First-principles data

Task: estimate the DFT-r2SCAN result for CsSnBrI2 (space group P4/mmm) (on the lattice of CsGeBrI2).
Answer: average nearest-neighbor distance 3.114 angstrom and Sn-site bond length averaged over the 6 nearest neighbours 2.914 angstrom

Task: estimate the DFT-PBE result for cubic AlSb (-3.6% equibiaxial strain in (001), other strain components zero).
Answer: average nearest-neighbor distance 2.634 angstrom, shortest Al–neighbor distance in the first coordination shell 2.634 angstrom and maximum first-shell Al–neighbour separation r_max 2.634 angstrom

Task: estimate the DFT-PBEsol result for a free-standing 2D crystal of P₂S₃Sc₂SeTe₂.
Answer: average nearest-neighbor distance 2.375 angstrom, out-of-plane distance between the outermost atoms 6.502 angstrom, length of lattice vector a 7.613 angstrom and lattice constant b 13.49 angstrom

Q: What does DFT-PBE give for rock salt NZr (+1.5% equibiaxial strain in (001), other strain components zero)?
A: The average nearest-neighbor distance is 2.297 angstrom, the shortest Zr–neighbor distance in the first coordination shell is 2.297 angstrom and the maximum first-shell Zr–neighbour separation r_max is 2.332 angstrom.

Q: What does DFT-PBEsol give for rhombohedral Al₃In₂N₅ (space group R3m) (+2% equibiaxial strain in (0001), other strain components zero)?
A: The average nearest-neighbor distance is 1.951 angstrom, the shortest Al–neighbor distance in the first coordination shell is 1.873 angstrom and the maximum first-shell Al–neighbour separation r_max is 2.006 angstrom.

Q: What does DFT-PBEsol give for tetragonal AsLiN₄NaP (space group I-4) (uniaxial strain ∥ [001]: +1.5%, transverse dimensions constant)?
A: The average nearest-neighbor distance is 1.826 angstrom, the shortest N–neighbor distance in the first coordination shell is 1.652 angstrom and the maximum first-shell N–neighbour separation r_max is 1.814 angstrom.

Task: estimate the DFT-PBEsol result for a free-standing 2D crystal of Br₂Pd₅Zn.
Answer: average nearest-neighbor distance 2.628 angstrom, out-of-plane distance between the outermost atoms 7.154 angstrom, length of lattice vector a 3.901 angstrom and Zn-site bond length averaged over the 12 nearest neighbours 2.709 angstrom

Q: What does DFT-PBE give for CsI (space group Pm-3m) (on the lattice of CsBr)?
A: The average nearest-neighbor distance is 3.804 angstrom and the I-site bond length averaged over the 8 nearest neighbours is 3.804 angstrom.

Q: What does DFT-PBEsol give for Ba2ZrS4 (space group I4/mmm) (+1% biaxial strain in the (001) plane, other dimensions held)?
A: The average nearest-neighbor distance is 2.675 angstrom, the shortest Zr–neighbor distance in the first coordination shell is 2.492 angstrom and the maximum first-shell Zr–neighbour separation r_max is 2.557 angstrom.

Task: estimate the DFT-PBEsol result for monoclinic NNbTa (space group Cm) (+1.6% equibiaxial strain in (001), other strain components zero).
Answer: average nearest-neighbor distance 2.161 angstrom, shortest Ta–neighbor distance in the first coordination shell 2.151 angstrom and maximum first-shell Ta–neighbour separation r_max 2.168 angstrom

Task: estimate the DFT-PBEsol result for tetragonal FeMnPdPt (space group P4mm) (keeping the MnFePtNi lattice).
Answer: average nearest-neighbor distance 2.545 angstrom and Pd-site bond length averaged over the 14 nearest neighbours 2.738 angstrom

Q: What does DFT-PBEsol give for tetragonal Co₃Fe₄Ni (space group P4/mmm) (strained +2.25% in shear between [100] and [001])?
A: The average nearest-neighbor distance is 2.404 angstrom, the shortest Co–neighbor distance in the first coordination shell is 2.396 angstrom and the maximum first-shell Co–neighbour separation r_max is 2.449 angstrom.

Q: What does DFT (LDA) give for orthorhombic CuGaSe₂ (space group Pmn2₁) (+2% equibiaxial strain in (100), other strain components zero)?
A: The average nearest-neighbor distance is 2.383 angstrom, the shortest Ga–neighbor distance in the first coordination shell is 2.365 angstrom and the maximum first-shell Ga–neighbour separation r_max is 2.513 angstrom.

Task: estimate the DFT-PBEsol result for a free-standing 2D crystal of Si.
Answer: average nearest-neighbor distance 2.242 angstrom, out-of-plane distance between the outermost atoms 0.000 angstrom, length of lattice vector a 3.883 angstrom and Si-site bond length averaged over the 3 nearest neighbours 2.242 angstrom

Task: estimate the DFT-PBEsol result for orthorhombic MoTa₂W₂ (space group Fmm2) (uniaxial strain ∥ [001]: -2.4%, transverse dimensions constant).
Answer: average nearest-neighbor distance 2.683 angstrom, shortest Ta–neighbor distance in the first coordination shell 2.706 angstrom and maximum first-shell Ta–neighbour separation r_max 3.247 angstrom

Task: estimate the DFT-PBE result for tetragonal Cs₂CuF₄ (space group I4/mmm) (keeping the Cs₂AgF₄ lattice).
Answer: average nearest-neighbor distance 2.346 angstrom and Cu-site bond length averaged over the 6 nearest neighbours 2.156 angstrom

Q: What does DFT-PBEsol give for a free-standing 2D crystal of Bi₂Te₃ (in-plane strain: +0.5%, biaxial)?
A: The average nearest-neighbor distance is 3.085 angstrom, the out-of-plane distance between the outermost atoms is 7.465 angstrom, the shortest Te–neighbor distance in the first coordination shell is 3.047 angstrom and the maximum first-shell Te–neighbour separation r_max is 3.233 angstrom.

Task: estimate the DFT-PBEsol result for a sheet of GeSc2Te4 (+2.4% uniaxial strain along a shortest lattice vector, other dimensions held).
Answer: average nearest-neighbor distance 2.864 angstrom, out-of-plane distance between the outermost atoms 10.16 angstrom, shortest Te–neighbor distance in the first coordination shell 2.813 angstrom and maximum first-shell Te–neighbour separation r_max 3.056 angstrom

Q: What does DFT (LDA) give for trigonal MnPt₂Se₃ (space group P-3m1) (keeping the Pt₂HgSe₃ lattice)?
A: The average nearest-neighbor distance is 2.517 angstrom and the Mn-site bond length averaged over the 6 nearest neighbours is 2.838 angstrom.

Task: estimate the DFT-r2SCAN result for orthorhombic GeSiTi₂ (space group Pmma) (+2% equibiaxial strain in (010), other strain components zero).
Answer: average nearest-neighbor distance 2.634 angstrom, shortest Ge–neighbor distance in the first coordination shell 2.634 angstrom and maximum first-shell Ge–neighbour separation r_max 2.644 angstrom

Q: What does DFT-PBE give for Ca2In2O5 (space group Ima2) (on the lattice of Sr2In2O5) (remark: doubtful: the cells may differ in a second way, such as a distortion that only some of them made, so their differences needn't come from the stated change)?
A: The average nearest-neighbor distance is 2.172 angstrom and the Ca-site bond length averaged over the 7 nearest neighbours is 2.658 angstrom.

Q: What does DFT-PBE give for a free-standing 2D crystal of S₄TaW (in-plane strain: +3%, biaxial)?
A: The average nearest-neighbor distance is 2.458 angstrom, the out-of-plane distance between the outermost atoms is 3.075 angstrom, the shortest Ta–neighbor distance in the first coordination shell is 2.483 angstrom and the maximum first-shell Ta–neighbour separation r_max is 2.510 angstrom.

Task: estimate the DFT-PBE result for orthorhombic Nb₂O₅ (space group Pbam) (+1.5% equibiaxial strain in (001), other strain components zero).
Answer: average nearest-neighbor distance 1.856 angstrom, shortest Nb–neighbor distance in the first coordination shell 1.801 angstrom and maximum first-shell Nb–neighbour separation r_max 2.132 angstrom

Q: What does DFT-PBE give for a free-standing 2D crystal of Br₄Cr₂FeInO₄ (keeping the InCr₂FeO₄Cl₄ lattice)?
A: The average nearest-neighbor distance is 2.195 angstrom, the out-of-plane distance between the outermost atoms is 5.694 angstrom and the Br-site bond length averaged over the 2 nearest neighbours is 2.542 angstrom.

Task: estimate the PBE+D3(BJ) result for hexagonal MoS₂Se₂Ti (space group P-6m2) (keeping the WMoSe₂S₂ lattice).
Answer: average nearest-neighbor distance 2.464 angstrom and Ti-site bond length averaged over the 6 nearest neighbours 2.515 angstrom

Q: What does DFT-PBEsol give for Ga2AlN3 (space group C2/c) (on the lattice of Sc2AlN3)?
A: The average nearest-neighbor distance is 2.132 angstrom and the Ga-site bond length averaged over the 6 nearest neighbours is 2.193 angstrom.

Task: estimate the DFT-r2SCAN result for orthorhombic O₅TaV (space group Cmcm) (keeping the TaNbO₅ lattice).
Answer: average nearest-neighbor distance 1.884 angstrom and V-site bond length averaged over the 5 nearest neighbours 1.865 angstrom

Task: estimate the rev-vdW-DF2 result for a free-standing 2D crystal of GeS₄Sb₂ (in-plane strain: -0.5%, biaxial).
Answer: average nearest-neighbor distance 2.652 angstrom, out-of-plane distance between the outermost atoms 10.11 angstrom, shortest Ge–neighbor distance in the first coordination shell 2.505 angstrom and maximum first-shell Ge–neighbour separation r_max 2.505 angstrom

Q: What does DFT-PBE give for tetragonal BiKLa (space group I4/mmm) (strained +2.25% in shear between [001] and [100])?
A: The average nearest-neighbor distance is 3.511 angstrom, the shortest Bi–neighbor distance in the first coordination shell is 3.397 angstrom and the maximum first-shell Bi–neighbour separation r_max is 3.896 angstrom.

Task: estimate the r2SCAN+rVV10 result for h-BN (space group P63/mmc) (+1% biaxial strain in the (0001) plane, other dimensions held).
Answer: average nearest-neighbor distance 1.459 angstrom, shortest B–neighbor distance in the first coordination shell 1.459 angstrom and maximum first-shell B–neighbour separation r_max 1.459 angstrom

Q: What does DFT-PBE give for a free-standing 2D crystal of SeTeZr (in-plane strain: +1%, biaxial)?
A: The average nearest-neighbor distance is 2.774 angstrom, the out-of-plane distance between the outermost atoms is 3.332 angstrom, the shortest Zr–neighbor distance in the first coordination shell is 2.694 angstrom and the maximum first-shell Zr–neighbour separation r_max is 2.935 angstrom.

Q: What does DFT-PBEsol give for rhombohedral AlN₂Zr (space group R-3m) (keeping the AlMoN₂ lattice)?
A: The average nearest-neighbor distance is 2.033 angstrom and the Zr-site bond length averaged over the 6 nearest neighbours is 2.205 angstrom.